First-principles data

crystal	space group	case	method	remark	E_f [eV atom⁻¹]	experiment
Sr2GeMnO6	P-3m1, trigonal	-	BLYP	not the ground state; doubtful: it includes the strain energy of another functional's geometry	-2.21	-
GeTa4C4Sn	P3m1, trigonal	-	AM05	doubtful: it includes the strain energy of another functional's geometry	0.20	-
4H-SiC	P63mc	started as P63mc	PBEsol	-	-0.27	formation enthalpy -66.6 kJ/mol (4H)
lanthanum orthoniobate (LaNbO4)	P-4m2, tetragonal	-	PBE	doubtful: it includes the strain energy of another functional's geometry	-2.94	-
CoRuNi2Ge4	Pm	-	PBE	doubtful: it includes the strain energy of another functional's geometry	-0.24	-
In7AlP6As2	Pm, monoclinic	-	LDA	-	-0.25	-
PbZrS3	Pnma, orthorhombic	-	PBE	-	-1.15	-
AuSn8Sb	C222	-	SevenNet-l3i5 (machine-learned potential)	-	0.00	-
YSc2AlN4	P1	P1 order with 58% unlike pairs	SCAN	doubtful: it includes the strain energy of another functional's geometry	-1.82	-
vanadium(IV) oxide(R)	-	-	vdW-DF2	doubtful: it includes the strain energy of another functional's geometry	-2.65	formation enthalpy -713 kJ/mol (tetragonal)
Cu2SiO4	I-42m, tetragonal	-	r2SCAN+rVV10	not the ground state; doubtful: it includes the strain energy of another functional's geometry	-1.67	-
HfZr2NbO8	P-4m2, tetragonal	-	PBE	doubtful: it includes the strain energy of another functional's geometry	-3.14	-